First-principles data

Formula; Space group; System; Theory; Remark; Result
ZrWAg; No. 129; -; DFT (r2SCAN); -; "cell parameter a 3.166 Å; lattice parameter c 11.21 Å; density 11.32 g/cm3; mean nearest-neighbour (NN) spacing 2.820 Å; mean nearest-neighbour (NN) distance of zirconium for a coordination number of 14 3.134 Å"
Mg3Nb6O11; No. 164; Li at the Nb position, 1 in 12; DFT (r2SCAN); -; "cell parameter a 6.018 Å; lattice parameter c 7.425 Å; mean dopant-site bond length (CN = 5) 2.101 Å; relative change in volume per atom -1.125 %"
MoAl4; No. 8; Ge at the Al position (site 1 of 7), 1 in 24; DFT (r2SCAN); -; "cell parameter a 5.230 Å; b 17.66 Å; lattice parameter c 5.208 Å; mean dopant-site bond length (CN = 13) 2.908 Å; relative change in volume per atom -0.190 %"
Mg3Pt3Al2; No. 193; Cd at the Al position, 1 in 8; DFT (r2SCAN); -; "cell parameter a 7.647 Å; lattice parameter c 5.282 Å; mean dopant-site bond length (CN = 8) 2.779 Å; relative change in volume per atom 1.648 %"
L10 NiFe; -; Pd at the Fe position, 6.25% Pd; DFT-PBEsol; -; "cell parameter a 2.483 Å; lattice parameter c 3.536 Å; mean dopant-site bond length (CN = 12) 2.525 Å; relative change in volume per atom 1.188 %"
WCrFe; No. 74; -; DFT (r2SCAN); -; "cell parameter a 4.622 Å; b 4.844 Å; lattice parameter c 6.592 Å"
YHf5In8; No. 65; close pair; DFT (r2SCAN); -; "cell parameter a 14.37 Å; b 14.72 Å; lattice parameter c 6.279 Å; minimum Y–Y separation 3.139 Å"
dizirconium silicide; No. 157; -; DFT (r2SCAN); -; "cell parameter a 7.377 Å; lattice parameter c 3.787 Å"
silicon ditelluride; No. 15; -; rVV10; -; "cell parameter a 11.56 Å; b 6.676 Å; lattice parameter c 6.497 Å"
NaBaAgSnSe4; I-4; Pb substituting for Na, 1 in 4; DFT (r2SCAN); -; "cell parameter a 7.507 Å; lattice parameter c 8.370 Å; mean dopant-site bond length (CN = 4) 2.966 Å; relative change in volume per atom 0.853 %"
silicon(IV) oxide; No. 19; Zn at the Si position (site 2 of 2), 1 in 8; DFT-PBEsol; -; "cell parameter a 7.152 Å; b 7.287 Å; lattice parameter c 7.150 Å; mean dopant-site bond length (CN = 4) 1.879 Å; relative change in volume per atom 4.907 %"
Ti2NbCo3; No. 74; -; DFT (r2SCAN); -; "cell parameter a 4.069 Å; b 6.571 Å; lattice parameter c 11.75 Å; density 7.726 g/cm3; mean nearest-neighbour (NN) spacing 2.505 Å; shortest interatomic contact 2.460 Å"
CdGeTeO6; No. 149; -; hybrid DFT (HSE06); -; "cell parameter a 5.038 Å; lattice parameter c 4.910 Å"
SrCu2B2O6; No. 140; Sb at the Cu position, 1 in 8; DFT (r2SCAN); not the ground state; "cell parameter a 8.995 Å; lattice parameter c 6.758 Å; mean dopant-site bond length (CN = 4) 2.084 Å; relative change in volume per atom 1.135 %"
Y2RuNiGa4; No. 38; Ta at the Y position (next to 10 Ga and 3 Ni), 1 in 8; DFT (r2SCAN); -; "cell parameter a 6.722 Å; b 4.112 Å; lattice parameter c 10.01 Å; mean dopant-site bond length (CN = 13) 2.972 Å; relative change in volume per atom -2.674 %"
WMo3Se6Te2; No. 187; -; r²SCAN+rVV10; -; "cell parameter a 3.362 Å; lattice parameter c 26.75 Å"
In3SeF7; -; 2D sheet; DFT (r2SCAN); -; "cell parameter a 6.845 Å; vertical height h between the lowest and highest atoms 2.875 Å"
SnGeBi2Te5; No. 160; Cu at the Sn position, 1 in 4; r²SCAN+rVV10; -; "cell parameter a 4.293 Å; lattice parameter c 54.90 Å; mean dopant-site bond length (CN = 3) 2.522 Å; relative change in volume per atom -1.495 %"
UFeAs2; No. 129; Co at the Fe position, 25% Co; DFT-PBEsol; doubtful; "cell parameter a 3.944 Å; lattice parameter c 8.582 Å; mean dopant-site bond length (CN = 4) 2.389 Å; relative change in volume per atom 0.735 %"
Fe2RhPd; No. 123; -; DFT-PBEsol; -; "cell parameter a 2.700 Å; lattice parameter c 7.074 Å"
SrLa3Zn2; No. 123; Mg at the Zn position, 1 in 8; DFT (r2SCAN); -; "cell parameter a 3.880 Å; lattice parameter c 13.35 Å; mean dopant-site bond length (CN = 13) 3.530 Å; relative change in volume per atom 1.098 %"
SrCuO2; No. 63; Gd at the Sr position, 1 in 8; DFT-PBEsol; -; "cell parameter a 3.536 Å; b 15.94 Å; lattice parameter c 3.930 Å; mean dopant-site bond length (CN = 7) 2.427 Å; relative change in volume per atom -1.194 %"
Ga4Al3As6Sb; No. 160; Zn at the Ga position (site 1 of 4), 1 in 12; DFT (r2SCAN); -; "cell parameter a 4.048 Å; lattice parameter c 69.85 Å; mean dopant-site bond length (CN = 4) 2.462 Å; relative change in volume per atom -0.240 %"
Nb2WMo4; No. 42; Ta at the Nb position (next to 2 Mo, 4 Nb and 2 W), 12.5% Ta; DFT (r2SCAN); -; "cell parameter a 3.189 Å; b 4.524 Å; lattice parameter c 31.57 Å; mean dopant-site bond length (CN = 8) 2.787 Å; relative change in volume per atom 0.077 %"
Ag2Zn8Ga; C2/m; -; DFT (r2SCAN); -; "cell parameter a 13.72 Å; b 3.796 Å; lattice parameter c 6.532 Å; density 8.049 g/cm3; mean nearest-neighbour (NN) spacing 2.617 Å; conventional-cell β 101.2 deg"
MnS2; Pm; -; rVV10; -; "cell parameter a 5.652 Å; b 3.329 Å; lattice parameter c 11.39 Å"
HgZnO2; No. 122; In at the Hg position, 1 in 8; DFT (r2SCAN); -; "cell parameter a 4.976 Å; lattice parameter c 9.341 Å; mean dopant-site bond length (CN = 4) 2.100 Å; relative change in volume per atom -0.256 %"
HgZnSTe; No. 115; As at the Te position (next to 4 Hg), 1 in 8; DFT (r2SCAN); -; "cell parameter a 4.184 Å; lattice parameter c 12.17 Å; mean dopant-site bond length (CN = 4) 2.575 Å; relative change in volume per atom -1.685 %"
rhombohedral lanthanum gallium oxide; No. 167; P at the O position, 4.17% P; DFT (r2SCAN); -; "cell parameter a 5.607 Å; lattice parameter c 13.43 Å; mean dopant-site bond length (CN = 2) 2.227 Å; relative change in volume per atom 3.861 %"
MgLaPt2Al2; No. 164; Cd at the Mg position, 1 in 6; DFT (r2SCAN); -; "cell parameter a 4.380 Å; lattice parameter c 7.154 Å; mean dopant-site bond length (CN = 12) 2.879 Å; relative change in volume per atom 0.222 %"
LaIr2Zn2B; No. 123; Y at the La position, 1 in 4; DFT (r2SCAN); -; "cell parameter a 4.136 Å; lattice parameter c 5.687 Å; mean dopant-site bond length (CN = 18) 3.275 Å; relative change in volume per atom -1.329 %"
Sc4ZrN4; No. 87; In at the Sc position, 1 in 16; DFT (r2SCAN); -; "cell parameter a 7.202 Å; lattice parameter c 4.510 Å; mean dopant-site bond length (CN = 5) 2.377 Å; relative change in volume per atom 0.491 %"